formula  symmetry  functional  result
GdSeAt  Pmmn  r²SCAN+rVV10  mean spins with what they induce (Gd) 7 μB
IrZrSr2O6  I4/m  r2SCAN  mean spins with what they induce (Ir) 0.99 μB
MnSrOSe  P21/m  r2SCAN  mean spins with what they induce (Mn) 5 μB
CoFeCaGe2  I-4m2  r2SCAN  mean spins with what they induce (Fe) 2.41 μB; mean spins with what they induce (Co) 1.05 μB
FeSc(AsO4)2  I-4m2  r²SCAN+U  mean spins with what they induce (Fe) 5 μB
Ga2RuNi9  P4/mmm  r2SCAN  mean spins with what they induce (Ru) 1.67 μB
MnTl2Cl2F2  I4/mmm  r²SCAN+U+rVV10  mean spins with what they induce (Mn) 5 μB
FeMg2SbO6  P21/m  r2SCAN  mean spins with what they induce (Fe) 4.87 μB